Calculated properties

1. an isolated pair of neutral Ar and Ru atoms, lowest electronic state found, spin-unrestricted: scalar-relativistic r²SCAN N_α − N_β at R = 0.25 Å 2, N_α − N_β at R = 0.3 Å 4, N_α − N_β at R = 0.4 Å 2, N_α − N_β at R = 0.45 Å 0.00, N_α − N_β at R = 0.5 Å 0.00, N_α − N_β at R = 0.6 Å 0.00
2. a-ZrO2 dielectric layer contacted on both sides by TiN(001), the stack's interface 1: PBEsol (remark: one small model of the interface; the same calculation in HSE06 failed its lab check) metal/oxide electron barrier height 0.66 eV
3. gas-phase electron-impact dissociative ionization AlCl2(AsH3) + e⁻ → Cl⁺ + AlCl(AsH3) + 2e⁻: PBE0-D3(BJ)//ωB97X-D3(BJ) (remark: not checked against measurements) thermochemical reaction threshold ΔE(0 K) 16.43 eV
4. Si(100)-(2×1), with one H on each dimer atom, gain peak (mostly the symmetric C-H stretch of CH3 bonded to Al) in the infrared difference spectrum (after less before, reacting groups only, field normal to the surface, 20 cm-1 line width) of the step Si-H* + AlMe3 → Si-AlMe2* + CH4, 1.2 nm² cell: r²SCAN+rVV10 (remark: the product may have lower forms) harmonic vibrational frequency 2994 1/cm
5. beta-Si3N4, complex formed by P at the Si position and interstitial O, charge-state-specific ground-state geometry: DD-r²SCAN (remark: the pair may not be bound; not checked against measurements) (+1/0) defect level above the top of the valence band 1.62 eV, linear pressure coefficient of ε(+1/0) − E_VBM -8 meV/GPa, pressure coefficient of E_C − ε(+1/0) 22 meV/GPa
6. beta-Ga2O3 (space group C2/m), C on O's site next to N on O's site, charge 0, spin 1/2, on the O site with 3 Ga at a mean 1.87 Å and the O site with 3 Ga at a mean 1.87 Å, about Cs symmetry, nucleus: C with 1 N at 1.43 Å and 3 Ga at 2.01 to 2.06 Å, part of the defect and with the most spin: DD-PBE0 on HSE06 geometries (remark: this charge is never the stable one) A_iso(¹³C) 40.6 MHz, b(¹³C) (where A∥ = a + 2b) 49.0 MHz, atomic spin population (Voronoi partitioning) 0.502 electrons
7. alpha-Al2O3 (space group R-3c), C on O's site next to a vacancy of O, charge -1, spin 1/2, about C1 symmetry, nucleus: O with 4 Al at 1.88 to 1.99 Å, 1.95 Å from the atom with the most spin: r²SCAN on HSE06 geometries quadrupolar coupling constant χ of oxygen-17 2.65 MHz, atomic spin population (Voronoi partitioning) 0.025 electrons
8. zinc-blende Ge0.5Si0.5 (space group F-43m, #216), B at the Si position, ordered cell, defect charge -1, scattering by free carriers not included: PBEsol (partly with r²SCAN force constants) + T-matrix and Boltzmann transport (remark: the same calculation in r2SCAN missed its lab check on dopants that give free carriers; the real, disordered material conducts heat much less well) concentration of defects at which the phonon thermal conductivity at 300 K falls by 10% 3.6e+19 cm^-3, concentration of defects at which the phonon thermal conductivity at 300 K falls by 50% 7.3e+20 cm^-3
9. gaseous AlCl(NHtBu)⁺, rearranged, cation of: (tert-butylamido)chloroaluminium: ωB97M-V//ωB97X-D3(BJ) spin multiplicity of the ground state 1
10. gas-phase oxidative addition Ir(EtCp) + H2 → IrH2(EtCp): CCSD(T)//ωB97X-D3(BJ) (remark: the same calculation in ωB97M-V missed its lab check on transition metals' reaction enthalpies; strong spin-orbit coupling is left out) ΔH_r(T = 298 K) -276.6 kJ mol⁻¹
11. clean Ru(0001), reaction Pt(MeCp)Me3 → Pt(MeCp)Me2* + Me* (dissociative adsorption), cell cross-section 1.01 nm² parallel to the surface: rev-vdW-DF2//r²SCAN+rVV10 (remark: not checked against measurements; the path was followed in a higher electronic state) reaction energy with the separated reactants as the zero of energy, to the product -0.82 eV
12. amorphous Ga-Zn-O with Ga:Zn = 5:1, O atom (bonded to 2 Ga and 1 Zn; 3.43 Å from the defect) at interstitial H (charge -1; as a hydroxyl; nearest metals Ga at 2.6 Å, Zn at 2.7 Å, Ga at 3.1 Å, Ga at 3.2 Å and Ga at 3.3 Å): r2SCAN (remark: such values missed their lab check; a learned potential made the glass; metals trap two of the electrons, and in HSE06 such forms are almost never as stable as charge +1; includes a lasting rearrangement of the glass) oxygen-17 quadrupolar coupling C_Q 3.77 MHz, EFG tensor asymmetry 0.61